Simulation summary

At the PBEsol level, the band of the C-C stretch of CH bonded to two C and Ru (the lower in wavenumber of 2 such; one mode per cell) at the reacting site before the step O-Ru(C5H5)* + H2O + H2O → O-Ru(OH)* + CpH + H2O (earlier: RuCp2 binds at O-H and loses Cp as CpH) on α-cristobalite SiO2(101) with a single-silanol density of 4.9 nm⁻² (in-plane cell area of 1.6 nm²) (remark: not checked against measurements; rough, from few k-points) shows a sum of the two in-plane components of the infrared intensity per cell of 1.5 km/mol.